crystal; space group; case; functional; remark; result
Os2SrO6(10-11) surface; P-31m; slab thickness = 3.4 Å; r²SCAN+D3(BJ); -; computed band gap 0.20 eV
CsRb3Cu2As2; Pm; neutral As-on-Cu antisite, 32-atom cell; r²SCAN; -; "mean outward shift of the defect site's first shell of neighbours -0.065 Å; largest shift of a host atom 0.552 Å"
Al2Pd8Hf(001) surface; Immm; slab thickness = 18.2 Å; HSEsol; doubtful: it includes the strain energy of another functional's geometry; surface energy 1.71 J/m2
AlFeGe; P4_2/mmc; gallium on the aluminum site (Ga_{Al}), dopant: Ga, 25%; PBEsol; -; density of states within about 0.4 eV of the Fermi level 0.671 states/eV per atom